Calculated properties

Hf(NO3)4 adsorbed on methylated amorphous SiO2 with 2.8 Si-CH3/nm² and 1.4 OH/nm² (model of SiOCH) (1.45 nm² cell) was studied in rev-vdW-DF2//r2SCAN+rVV10 (remark: not checked against measurements; one patch of a glass that a learned potential made; the slab may have a lower form), where its molecular adsorption energy (negative if bound) equals -0.84 eV.